DFT results

The reaction N-H* + HfI4 → N-HfI3* + HI (first ligand exchange) on β-Si3N4(0001) bearing 6.0 NH2 groups and 6.0 NH groups per nm² (A = 1.50 nm² per surface cell) was studied in ωB97M-V//r2SCAN+rVV10 (remark: not checked against measurements), where its energy of adsorption before reaction, with negative values for bound states equals -1.36 eV.